DFT results

Calculations on the reaction Al* + 3 F* + 2 HI(g) → Al vacancy + AlFI2(g) + 2 HF(g) at a top Al atom (originally bonded to 2 O and 2 F) on amorphous Al2O3 with 7.2 F per nm² (1.11 nm² cell) with HSE06-D3(BJ)//r2SCAN+rVV10 (remark: r2SCAN+rVV10 missed its lab check on which materials etch; one patch of a glass that a learned potential made; the surface is metastable, as it has a lower form) yield an overall reaction energy, normalised to the number of atoms removed of 3.62 eV. With rev-vdW-DF2//r2SCAN+rVV10, we obtain for the reaction Zr* + 4 F* + Si(CH3)3(OCH3)(g) → Zr vacancy + ZrF3(OCH3)(g) + SiF(CH3)3(g) at a top Zr atom (originally bonded to 6 F) on (-111) surface of β-ZrF4 (A = 1.80 nm² per surface cell) (remark: r2SCAN+rVV10 missed its lab check on which materials etch) an overall reaction energy, normalised to the number of atoms removed of 1.86 eV. Calculations on the reaction Hf* + 4 F* + 3 H(Me2amd)(g) → Hf vacancy + HfF(Me2amd)3(g) + 3 HF(g) (Me2amd = N,N'-dimethylacetamidinate) at a top Hf atom (originally bonded to 6 F) on HfF4(100) (1.52 nm² cell) with RPBE//r2SCAN+rVV10 (remark: r2SCAN+rVV10 missed its lab check on which materials etch) yield an overall reaction energy, normalised to the number of atoms removed of 3.19 eV. With rev-vdW-DF2//r2SCAN+rVV10, we obtain for the reaction Al* + 3 F* + 2 H(Me2amd)(g) → AlF(Me2amd)2(g) + 2 HF(g) (Me2amd = N,N'-dimethylacetamidinate) at the added Al atom (originally bonded to 5 F) on AlF3/α-AlF3(01-12) with one AlF3 unit added (A = 1.92 nm² per surface cell) (remark: r2SCAN+rVV10 missed its lab check on which materials etch) an overall reaction energy, normalised to the number of atoms removed of 3.10 eV. Calculations on the etch reaction HfF4(s) + CH4(g) → HfF3(CH3)(g) + HF(g) of solid HfF4 in C2/c with r2SCAN+rVV10 yield an overall reaction energy, normalised to the number of atoms removed of 5.00 eV. Calculations on the reaction Hf* + 4 F* + 4 SiI4(g) → Hf vacancy + HfI4(g) + 4 SiFI3(g) at a top Hf atom (originally bonded to 5 F and 1 O) on am-HfO2 with 6.7 F per nm² of surface (A = 1.19 nm² per surface cell) with r2SCAN+rVV10 (remark: this method missed its lab check on which materials etch; one patch of a glass that a learned potential made; the surface is metastable, as it has a lower form) yield an overall reaction energy, normalised to the number of atoms removed of 3.34 eV.